{"compound": "clean Au(111) surface after uptake of 27.5 O atoms/nm²", "system": "in-plane supercell area: 0.87 nm2", "method": "r2SCAN+rVV10", "remark": "a rebuilt layer, which a real surface needn't reach; this method missed its lab check on level shifts", "WF [eV]": 6.76, "work function shift with respect to the unmodified surface [eV]": 1.49}
{"compound": "amorphous Al2O3/amorphous InGaZn4O7 heterostructure", "system": "Al atom (bonded to 5 O at 1.80 to 1.98 Å; 2.0 Å from the defect's centre; at the interface) at an O vacancy (charge +2; 0.1 Å into the amorphous Al2O3 from the interface) in a stack", "method": "HSE06", "remark": "one small model of the interface; includes a wider rearrangement of the stack", "q_Al (IAO, ground state) [e]": 1.24}
{"compound": "slab of Pca2_1 Hf0.5Zr0.5O2(111) in contact on both sides with the (111) surface of short-circuited rhodium electrodes", "system": "6 cation planes thick, ordered alloy, fcc Rh strained to fit the film, abrupt single-domain model, polarization counted from cubic fluorite, with 1/2 O removed and 1/2 N added for each outermost cation at its top interface, polarized away from the top interface, planes counted from the interface that the polarization points away from", "method": "r2SCAN+rVV10", "remark": "not checked against measurements", "Bader charge averaged over the cations in cation plane 1 [e]": 2.56, "Bader charge averaged over the cations in cation plane 2 [e]": 2.67, "Bader charge averaged over the cations in cation plane 3 [e]": 2.67, "Bader charge averaged over the cations in cation plane 4 [e]": 2.67, "Bader charge averaged over the cations in cation plane 5 [e]": 2.67, "Bader charge averaged over the cations in cation plane 6 [e]": 2.54}
{"compound": "the reaction SiH2I2* → SiH2I* + I* on Co/Si-terminated CoSi(100) precovered with 8.5 Cl per nm²", "system": "1.17 nm² cell", "method": "RPBE//rev-vdW-DF2", "remark": "the surface itself rearranges; the layer rearranges into a higher form than its reference, and a lower one may exist; the saddle has no imaginary mode on a rigid slab; the barrier may be too low, as DFT didn't follow the whole path", "reverse reaction barrier with respect to separately adsorbed products [eV]": 0.87}